{"compound": "diiridium phosphide", "space_group": "#225", "method": "r2SCAN + Boltzmann transport", "remark": "this method missed its lab check; the lattice has imaginary phonons at 295 K in one or more functionals", "phonon-limited electron mean free path at 295 K, calculated as ρλ divided by the phonon-limited resistivity [nm]": 24.3, "current-weighted electron mean free path at 295 K [nm]": 24.9}
{"compound": "SrNi2Ge", "space_group": "P63/mmc", "method": "r2SCAN + Boltzmann transport", "remark": "this method missed its lab check", "EMFP at 295 K, ∥ a (ρλ product / phonon-limited resistivity) [nm]": 9.63, "c-axis electron mean free path at 295 K, ρλ/ρ_ph [nm]": 7.98, "a-axis electron mean free path at 295 K (current-weighted average) [nm]": 9.84, "c-axis electron mean free path at 295 K (current-weighted average) [nm]": 10.3}
{"compound": "aluminium diboride", "space_group": "#191", "method": "PBEsol + Boltzmann transport", "remark": "the same calculation in r2SCAN missed its lab check", "EMFP at 295 K, ∥ a (ρλ product / phonon-limited resistivity) [nm]": 29.2, "c-axis electron mean free path at 295 K, ρλ/ρ_ph [nm]": 21.0, "a-axis electron mean free path at 295 K (current-weighted average) [nm]": 31.9, "c-axis electron mean free path at 295 K (current-weighted average) [nm]": 26.2}
{"compound": "D022 Al₃Hf", "system": "D022 structure", "method": "RPBE + Boltzmann transport", "remark": "the same calculation in r2SCAN missed its lab check", "EMFP at 295 K, ∥ a (ρλ product / phonon-limited resistivity) [nm]": 14.7, "c-axis electron mean free path at 295 K, ρλ/ρ_ph [nm]": 14.7, "a-axis electron mean free path at 295 K (current-weighted average) [nm]": 15.8, "c-axis electron mean free path at 295 K (current-weighted average) [nm]": 15.3}
{"compound": "CsCl-type ruthenium monosilicide", "method": "r2SCAN + SOC + Boltzmann transport", "remark": "the same calculation in r2SCAN missed its lab check", "phonon-limited electron mean free path at 295 K, calculated as ρλ divided by the phonon-limited resistivity [nm]": 39.9, "current-weighted electron mean free path at 295 K [nm]": 45.0}
{"compound": "delta-Pd2Al3", "space_group": "P-3m1", "method": "PBEsol + Boltzmann transport", "remark": "the same calculation in r2SCAN missed its lab check", "EMFP at 295 K, ∥ a (ρλ product / phonon-limited resistivity) [nm]": 22.3, "c-axis electron mean free path at 295 K, ρλ/ρ_ph [nm]": 24.3, "a-axis electron mean free path at 295 K (current-weighted average) [nm]": 24.1, "c-axis electron mean free path at 295 K (current-weighted average) [nm]": 26.7}
{"compound": "B2 PdAl", "space_group": "#221", "method": "r2SCAN + Boltzmann transport", "remark": "this method missed its lab check", "phonon-limited electron mean free path at 295 K, calculated as ρλ divided by the phonon-limited resistivity [nm]": 11.2, "current-weighted electron mean free path at 295 K [nm]": 14.9}
{"compound": "Mg", "space_group": "Im-3m", "method": "r2SCAN + Boltzmann transport", "remark": "the phonons aren't converged; the lattice has imaginary phonons at 295 K in one or more functionals", "phonon-limited electron mean free path at 295 K, calculated as ρλ divided by the phonon-limited resistivity [nm]": 14.9, "current-weighted electron mean free path at 295 K [nm]": 16.3}
{"compound": "LiRuGa₂", "space_group": "#225", "method": "PBEsol + Boltzmann transport", "remark": "the same calculation in r2SCAN missed its lab check", "phonon-limited electron mean free path at 295 K, calculated as ρλ divided by the phonon-limited resistivity [nm]": 4.64, "current-weighted electron mean free path at 295 K [nm]": 5.06}
{"compound": "AuCu3-type ScGa₃", "method": "PBEsol + Boltzmann transport", "remark": "the same calculation in r2SCAN missed its lab check", "phonon-limited electron mean free path at 295 K, calculated as ρλ divided by the phonon-limited resistivity [nm]": 7.65, "current-weighted electron mean free path at 295 K [nm]": 8.61}
{"compound": "Cu3Au-type TiIr₃", "method": "r2SCAN + Boltzmann transport", "remark": "this method missed its lab check", "phonon-limited electron mean free path at 295 K, calculated as ρλ divided by the phonon-limited resistivity [nm]": 6.36, "current-weighted electron mean free path at 295 K [nm]": 7.73}
{"compound": "Sc₂RuIn", "space_group": "#123", "method": "PBEsol + Boltzmann transport", "remark": "the same calculation in r2SCAN missed its lab check", "EMFP at 295 K, ∥ a (ρλ product / phonon-limited resistivity) [nm]": 12.5, "c-axis electron mean free path at 295 K, ρλ/ρ_ph [nm]": 12.2, "a-axis electron mean free path at 295 K (current-weighted average) [nm]": 13.8, "c-axis electron mean free path at 295 K (current-weighted average) [nm]": 12.5}
{"compound": "AlB2-type tantalum diboride", "method": "PBEsol + Boltzmann transport", "remark": "the same calculation in r2SCAN missed its lab check", "EMFP at 295 K, ∥ a (ρλ product / phonon-limited resistivity) [nm]": 6.24, "c-axis electron mean free path at 295 K, ρλ/ρ_ph [nm]": 6.14, "a-axis electron mean free path at 295 K (current-weighted average) [nm]": 6.88, "c-axis electron mean free path at 295 K (current-weighted average) [nm]": 6.80}
{"compound": "V3B4", "space_group": "Immm", "method": "r2SCAN + Boltzmann transport", "remark": "this method missed its lab check", "EMFP at 295 K, ∥ a (ρλ product / phonon-limited resistivity) [nm]": 9.38, "λ_b at 295 K, electron mean free path from (ρλ)_b/ρ_ph,b [nm]": 8.95, "c-axis electron mean free path at 295 K, ρλ/ρ_ph [nm]": 9.86, "a-axis electron mean free path at 295 K (current-weighted average) [nm]": 10.0, "b-axis electron mean free path at 295 K (current-weighted average) [nm]": 9.72, "c-axis electron mean free path at 295 K (current-weighted average) [nm]": 10.6}
{"compound": "epsilon-NiIn", "method": "r2SCAN + SOC + Boltzmann transport", "remark": "the same calculation in r2SCAN missed its lab check", "EMFP at 295 K, ∥ a (ρλ product / phonon-limited resistivity) [nm]": 13.0, "c-axis electron mean free path at 295 K, ρλ/ρ_ph [nm]": 17.1, "a-axis electron mean free path at 295 K (current-weighted average) [nm]": 15.9, "c-axis electron mean free path at 295 K (current-weighted average) [nm]": 18.5}
{"compound": "SrAu₅", "space_group": "#191", "method": "r2SCAN + Boltzmann transport", "remark": "this method missed its lab check", "EMFP at 295 K, ∥ a (ρλ product / phonon-limited resistivity) [nm]": 7.36, "c-axis electron mean free path at 295 K, ρλ/ρ_ph [nm]": 10.3, "a-axis electron mean free path at 295 K (current-weighted average) [nm]": 8.40, "c-axis electron mean free path at 295 K (current-weighted average) [nm]": 10.6}
{"compound": "hexagonal pentatitanium trisilicide", "method": "r2SCAN + Boltzmann transport", "remark": "this method missed its lab check", "EMFP at 295 K, ∥ a (ρλ product / phonon-limited resistivity) [nm]": 4.42, "c-axis electron mean free path at 295 K, ρλ/ρ_ph [nm]": 5.36, "a-axis electron mean free path at 295 K (current-weighted average) [nm]": 4.62, "c-axis electron mean free path at 295 K (current-weighted average) [nm]": 5.61}
{"compound": "Li₂PtIn", "space_group": "#216", "method": "RPBE + Boltzmann transport", "remark": "the same calculation in r2SCAN missed its lab check", "phonon-limited electron mean free path at 295 K, calculated as ρλ divided by the phonon-limited resistivity [nm]": 9.40, "current-weighted electron mean free path at 295 K [nm]": 10.0}
{"compound": "Nb₂B₃", "space_group": "#63", "method": "r2SCAN + Boltzmann transport", "remark": "this method missed its lab check", "EMFP at 295 K, ∥ a (ρλ product / phonon-limited resistivity) [nm]": 9.14, "λ_b at 295 K, electron mean free path from (ρλ)_b/ρ_ph,b [nm]": 8.85, "c-axis electron mean free path at 295 K, ρλ/ρ_ph [nm]": 9.76, "a-axis electron mean free path at 295 K (current-weighted average) [nm]": 10.1, "b-axis electron mean free path at 295 K (current-weighted average) [nm]": 9.65, "c-axis electron mean free path at 295 K (current-weighted average) [nm]": 10.6}
{"compound": "YNi₂Ge₂", "space_group": "#139", "method": "r2SCAN + Boltzmann transport", "remark": "this method missed its lab check", "EMFP at 295 K, ∥ a (ρλ product / phonon-limited resistivity) [nm]": 4.24, "c-axis electron mean free path at 295 K, ρλ/ρ_ph [nm]": 6.21, "a-axis electron mean free path at 295 K (current-weighted average) [nm]": 5.69, "c-axis electron mean free path at 295 K (current-weighted average) [nm]": 7.08}
{"compound": "bct indium metal", "method": "r2SCAN + Boltzmann transport", "EMFP at 295 K, ∥ a (ρλ product / phonon-limited resistivity) [nm]": 7.69, "c-axis electron mean free path at 295 K, ρλ/ρ_ph [nm]": 6.73, "a-axis electron mean free path at 295 K (current-weighted average) [nm]": 7.81, "c-axis electron mean free path at 295 K (current-weighted average) [nm]": 7.43}
{"compound": "fcc iridium", "method": "PBEsol + Boltzmann transport", "phonon-limited electron mean free path at 295 K, calculated as ρλ divided by the phonon-limited resistivity [nm]": 8.65, "current-weighted electron mean free path at 295 K [nm]": 9.30}
{"compound": "SrCu2Ga", "space_group": "R-3m", "method": "PBEsol + Boltzmann transport", "remark": "the same calculation in r2SCAN missed its lab check", "EMFP at 295 K, ∥ a (ρλ product / phonon-limited resistivity) [nm]": 9.46, "c-axis electron mean free path at 295 K, ρλ/ρ_ph [nm]": 5.38, "a-axis electron mean free path at 295 K (current-weighted average) [nm]": 10.1, "c-axis electron mean free path at 295 K (current-weighted average) [nm]": 7.04}
{"compound": "CaCu₂Ge₂", "space_group": "#139", "method": "PBEsol + Boltzmann transport", "remark": "the same calculation in r2SCAN missed its lab check", "EMFP at 295 K, ∥ a (ρλ product / phonon-limited resistivity) [nm]": 11.9, "c-axis electron mean free path at 295 K, ρλ/ρ_ph [nm]": 13.4, "a-axis electron mean free path at 295 K (current-weighted average) [nm]": 12.5, "c-axis electron mean free path at 295 K (current-weighted average) [nm]": 13.5}